First-principles data

Q: What does r2SCAN+rVV10 give for HgCa2Sb [Amm2, orthorhombic]?
A: The reflectance (450 nm) is 40 %, the reflectance (550 nm) is 46 %, the reflectance (633 nm) is 42 % and the reflectance (650 nm) is 41 %.

Q: What does DFT-r2SCAN give for Rh2NbGe [I4/mmm]?
A: The reflectance (450 nm) is 54 %, the reflectance (550 nm) is 52 %, the reflectance (633 nm) is 53 % and the reflectance (650 nm) is 52 %.

Task: estimate the DFT-r2SCAN result for BiSnTi [Fddd, orthorhombic].
Answer: reflectance (450 nm) 56 %, reflectance (550 nm) 57 %, reflectance (633 nm) 58 % and reflectance (650 nm) 58 %

Task: estimate the r2SCAN+rVV10 result for ZrCaSb2 [R3m, rhombohedral].
Answer: reflectance (450 nm) 40 %, reflectance (550 nm) 34 %, reflectance (633 nm) 32 % and reflectance (650 nm) 32 %

Task: estimate the DFT-r2SCAN result for ZrPt2Si [Cmcm, orthorhombic].
Answer: reflectance (450 nm) 52 %, reflectance (550 nm) 53 %, reflectance (633 nm) 51 % and reflectance (650 nm) 51 %

Q: What does DFT-r2SCAN give for PdSc2O [C2/m, monoclinic]?
A: The reflectance (450 nm) is 33 %, the reflectance (550 nm) is 38 %, the reflectance (633 nm) is 48 % and the reflectance (650 nm) is 49 %.

Task: estimate the DFT-r2SCAN result for Ru2YGeSi [I4mm, tetragonal].
Answer: reflectance (450 nm) 38 %, reflectance (550 nm) 46 %, reflectance (633 nm) 47 % and reflectance (650 nm) 47 %

Q: What does DFT-r2SCAN give for PdCa3Si3 [Cmcm, orthorhombic]?
A: The reflectance (450 nm) is 46 %, the reflectance (550 nm) is 50 %, the reflectance (633 nm) is 49 % and the reflectance (650 nm) is 50 %.

Task: estimate the DFT-r2SCAN result for AgCaGe [Imm2, orthorhombic].
Answer: reflectance (450 nm) 58 %, reflectance (550 nm) 53 %, reflectance (633 nm) 47 % and reflectance (650 nm) 46 %

Q: What does DFT-r2SCAN give for ZnPtNiTa [F-43m, cubic]?
A: The reflectance (450 nm) is 47 %, the reflectance (550 nm) is 55 %, the reflectance (633 nm) is 51 % and the reflectance (650 nm) is 50 %.

Task: estimate the r2SCAN+rVV10 result for NbTi3Se8 [R-3m, rhombohedral].
Answer: reflectance (450 nm) 27 %, reflectance (550 nm) 26 %, reflectance (633 nm) 43 % and reflectance (650 nm) 45 %

Task: estimate the DFT-r2SCAN result for Ni3Y2Si2 [C2/m, monoclinic].
Answer: reflectance (450 nm) 43 %, reflectance (550 nm) 50 %, reflectance (633 nm) 53 % and reflectance (650 nm) 54 %